Computed values

compound, space group, system, method, work function [eV]
WPd4, -, "(001)-cut slab, about 8 Å thick, with Ni for the outermost Pd", DFT-r2SCAN, 4.7
LaNiAs2(100) slab, "P4/nmm, tetragonal", 9.9 Å film, DFT-PBEsol, 3.8
Ca3YHf2As6(010) slab, "C2/m, monoclinic", 17.8 Å film, DFT-HSE06, 4.7
YScPt2(110) slab, "Fm-3m, cubic", 7.1 Å film, optB88-vdW, 3.8